First-principles data

- MgFePO5 [P1], neutral Fe vacancy, 32-atom cell, from the pure elements: r²SCAN-L (remark: doubtful: it includes the strain energy of another functional's geometry) defect formation energy 4.1 eV
- tetragonal Rh2Mg2Sr [#139], neutral hydrogen interstitial (H_i), 25-site supercell, all Δμ = 0 relative to the elemental phases: r²SCAN defect formation energy -0.6 eV
- orthorhombic Mo2TiWSe8 [#25], neutral selenium monovacancy (V_Se) (next to 2 Mo and 1 Ti), 24-site supercell, all Δμ = 0 relative to the elemental phases: HSE (remark: doubtful: it includes the strain energy of another functional's geometry) defect formation energy 2.2 eV
- orthorhombic BaHfS3 (barium hafnium sulfide) [#63], neutral hafnium self-interstitial (Hf_i), 30-site supercell, all Δμ = 0 relative to the elemental phases: DFT-LDA (remark: doubtful: it includes the strain energy of another functional's geometry) defect formation energy -1.0 eV
- rhombohedral EuRbO2 [#166], neutral europium monovacancy (V_Eu), 28-site supercell, all Δμ = 0 relative to the elemental phases: GGA-PBEsol defect formation energy 8.2 eV
- tetragonal AlGaMg6 [#123], neutral gallium-on-aluminum antisite defect (Ga_Al), 64-site supercell, all Δμ = 0 relative to the elemental phases: HSE (remark: doubtful: it includes the strain energy of another functional's geometry) defect formation energy -0.3 eV
- monoclinic Zn2Cd3MgO6 [#6], neutral oxygen monovacancy (V_O) (site 3 of 6), 24-site supercell, all Δμ = 0 relative to the elemental phases: SCAN+rVV10 (remark: doubtful: it includes the strain energy of another functional's geometry) defect formation energy 2.9 eV
- monoclinic ZrSc3O6 [#11], neutral scandium monovacancy (V_Sc) (site 1 of 3), 40-site supercell, all Δμ = 0 relative to the elemental phases: HSE (remark: doubtful: it includes the strain energy of another functional's geometry) defect formation energy 3.3 eV
- hexagonal VNbCSn [#187], neutral niobium monovacancy (v_Nb), 32-site supercell, all Δμ = 0 relative to the elemental phases: GGA-PBEsol defect formation energy 3.1 eV
- HfCrAlC [P-6m2], neutral Hf vacancy, 32-atom cell, from the pure elements: mBEEF (remark: doubtful: it includes the strain energy of another functional's geometry) defect formation energy 4.6 eV
- Sn3Ge5Se3Te5 [Pm], neutral Sn interstitial, 32-atom cell, from the pure elements: OFR2 (remark: doubtful: it includes the strain energy of another functional's geometry) defect formation energy 1.2 eV
- rhombohedral WTi [#146], neutral oxygen interstitial (O_i), 32-atom cell, W-rich growth conditions: MS-B86bl (remark: doubtful: it includes the strain energy of another functional's geometry) defect formation energy -2.4 eV
- trigonal In3AuSr3Ge2 [#157], neutral strontium monovacancy (V_Sr), 27-site supercell, all Δμ = 0 relative to the elemental phases: GGA-PBEsol defect formation energy 3.0 eV
- tetragonal AlAg3 [#123], neutral silver monovacancy (V_Ag) (site 3 of 4), 32-atom cell, Al-rich growth conditions: r²SCAN defect formation energy 0.6 eV
- trigonal Pt3TiS8 [#164], neutral sulfur monovacancy (V_S) (site 2 of 4), 48-site supercell, all Δμ = 0 relative to the elemental phases: MS0 (remark: doubtful: it includes the strain energy of another functional's geometry) defect formation energy 2.0 eV
- rhombohedral Hf6C5 [#166], neutral hafnium self-interstitial (Hf_i), 33-atom cell, C-rich growth conditions: r²SCAN+SOC (remark: doubtful: it includes the strain energy of another functional's geometry) defect formation energy 5.2 eV
- monoclinic Ga8Te3Se3S2 [#8], neutral gallium monovacancy (V_Ga) (site 8 of 8), 32-site supercell, all Δμ = 0 relative to the elemental phases: MACE-MPA-0+D3(BJ) (machine-learned potential) defect formation energy 2.1 eV
- BaAuSn [Imm2], neutral O interstitial, 24-atom cell, from the pure elements: r²SCAN+D3(BJ) (remark: doubtful: it includes the strain energy of another functional's geometry) defect formation energy -3.2 eV
- monoclinic Al3GaIn4N8 [#8], neutral indium monovacancy (V_In) (site 4 of 4), 32-site supercell, all Δμ = 0 relative to the elemental phases: GGA-PBEsol defect formation energy 6.0 eV
- triclinic Sn4Ge4SeTe7 [#1], neutral selenium-on-tellurium antisite defect (Se_Te) (site 3 of 7), 32-site supercell, all Δμ = 0 relative to the elemental phases: r²SCAN defect formation energy -0.2 eV
- Sn3Ge9Si2 [P1], neutral Ge vacancy (site 8 of 9), 28-atom cell, from the pure elements: HSE (remark: doubtful: it includes the strain energy of another functional's geometry) defect formation energy 2.2 eV
- HfSnS2Te2 [P3m1], neutral Te-on-S antisite (site 1 of 4), 36-atom cell, from the pure elements: r²SCAN+D3(BJ) (remark: doubtful: it includes the strain energy of another functional's geometry) defect formation energy 1.1 eV
- Mg4LaGa3 [P4/mmm], neutral Ga vacancy (9-fold site), 32-atom cell, from the pure elements: HSE (remark: doubtful: it includes the strain energy of another functional's geometry) defect formation energy 1.8 eV
- monoclinic PtTiS3Se [#8], neutral sulfur monovacancy (V_S) (site 2 of 3), 36-site supercell, all Δμ = 0 relative to the elemental phases: PET-OMat-S (machine-learned potential) (remark: doubtful: it includes the strain energy of another functional's geometry) defect formation energy 1.4 eV
- tetragonal SnMnLi2Se4 [#82], neutral selenium self-interstitial (Se_i), 32-site supercell, all Δμ = 0 relative to the elemental phases: DFT-LDA (remark: doubtful: it includes the strain energy of another functional's geometry) defect formation energy 0.9 eV
- Li3TaO4 [I-43m], neutral Li vacancy, 32-atom cell, from the pure elements: r²SCAN defect formation energy 5.5 eV
- TaW2Mo [Fm-3m], neutral Ta vacancy, 32-atom cell, from the pure elements: GGA-PBEsol defect formation energy 4.5 eV
- triclinic Ga4ZnMg3 [#2], neutral oxygen interstitial (O_i), 32-site supercell, all Δμ = 0 relative to the elemental phases: SevenNet-l3i5 (machine-learned potential) defect formation energy -3.6 eV
- HfGaS [P4/nmm], neutral Ga vacancy, 24-atom cell, from the pure elements: LDA+SOC (remark: doubtful: it includes the strain energy of another functional's geometry) defect formation energy 1.8 eV
- tetragonal Ga3CuIr4La2 [#115], neutral iridium monovacancy (V_Ir) (site 2 of 3), 30-site supercell, all Δμ = 0 relative to the elemental phases: N12 (remark: doubtful: it includes the strain energy of another functional's geometry) defect formation energy 1.7 eV
- NaPSe3 [P-1], neutral Se vacancy (site 1 of 3), 30-atom cell, from the pure elements: r²SCAN (remark: doubtful: it includes the strain energy of another functional's geometry) defect formation energy 1.0 eV
- monoclinic In2STe2 [#8], neutral sulfur-on-tellurium antisite defect (S_Te), 35-site supercell, all Δμ = 0 relative to the elemental phases: PET-OMat-S (machine-learned potential) defect formation energy -0.3 eV